monoclinic HfO2 [P21/c], As on O's site, on the O site with 3 Hf neighbours at a mean 2.08 Å, net spin 1 μB at charge 0 and 0 μB at charge -1
functional: HISS + one-dimensional multiphonon theory with HSE06 coupling
remark: one charge is never the lowest (negative U); such values missed their lab check badly, and real capture can be far faster
σn (direct multiphonon, 300 K, q = 0): 1.4e-20 cm²